HSE06 hybrid DFT gives Li2Ba2PSb (11-20) (space group P-6m2) (9.4 Å thick film) an electron affinity χ of 1.93 eV. optB86b-vdW gives a sheet of SnPtO4 (space group C2/m) (1L) an electron affinity χ of 5.33 eV. TASK gives ordered HgS0.5Se0.5 (110) (space group I-42d) (12.7 Å thick film) an electron affinity χ of 4.61 eV. HSE06 hybrid DFT predicts that Ca2MoN3 (100) (space group P-1) (9.8 Å thick film) has an electron affinity χ of 1.63 eV. r2SCAN+D3(BJ) predicts that a sheet of HgBr2 (space group P-3m1) (4 layers) has an electron affinity χ of 5.14 eV. rVV10 predicts that a sheet of SnSe5 (space group C2/m) (number of layers: 4) has an electron affinity χ of 5.63 eV. DFT (PBEsol) gives the (100) surface of RbGdTe4 (space group P4/nbm) (13.5 Å film) an electron affinity χ of 3.87 eV. r2SCAN meta-GGA predicts that Pb2SnS3 (110) (space group Pmmn) (11.7 Å thick film) has an electron affinity χ of 3.42 eV.